{"formula": "PdCu", "sg": "Pm-3m, cubic", "case": "(110)[1-11] shear loading, all other σij = 0", "xc": "DFT (r2SCAN)", "remark": "not checked against measurements; approximate; only a few wavevectors were tested", "critical true stress σc (phonon instability occurs first) [GPa]": 1.00, "γ_eng at first instability [%]": 4.5}